Computed values

- a-InGaZnO₄ at a low density of 4.75 g/cm³, O atom (neighbours Ga at 1.83 Å (which has 4 O), Ga at 1.93 Å (5 O), Ga at 1.99 Å (5 O); 2.71 Å from the defect) at an O vacancy (charge +2; the missing O was bonded to 1 In and 2 Ga; nearest metals In at 2.0 Å, Ga at 2.7 Å, Ga at 3.0 Å, Ga at 3.2 Å and Ga at 3.7 Å): r²SCAN ΔSCF (remark: not checked against measurements; a learned potential made the glass; includes a lasting rearrangement of the glass; without the cell's charged background, about 0.2 eV higher per unit of positive charge) O 1s binding energy relative to the average for oxygen in the defect-free film 0.21 eV